1. AuSbTe in No. 156: r2SCAN+rVV10 bulk resistivity times mean free path along the axis where the product is largest 13.4 ×10⁻¹⁶ Ω m²
2. Co2RuInC in No. 123: r2SCAN bulk resistivity times mean free path along the axis where the product is largest 32.2 ×10⁻¹⁶ Ω m²
3. Y6RuIn2 in No. 25: r2SCAN bulk resistivity times mean free path along the axis where the product is largest 72.5 ×10⁻¹⁶ Ω m², spin polarization P of the electric current 1 %
4. Sr2PdGa3Al4 in No. 115: r2SCAN bulk resistivity times mean free path along the axis where the product is largest 47.1 ×10⁻¹⁶ Ω m²
5. BaCaCuSb2 in Cmc21: r2SCAN+rVV10 bulk resistivity times mean free path along the axis where the product is largest 69.4 ×10⁻¹⁶ Ω m²
6. CaIn3Sn in No. 63: r2SCAN bulk resistivity times mean free path along the axis where the product is largest 33.8 ×10⁻¹⁶ Ω m²
7. Sc3MgFe8 in R3m: r2SCAN bulk resistivity times mean free path along the axis where the product is largest 21.8 ×10⁻¹⁶ Ω m², spin polarization P of the electric current 63 %
8. AgAu4Zn5 in P4/mmm: r2SCAN bulk resistivity times mean free path along the axis where the product is largest 10.4 ×10⁻¹⁶ Ω m²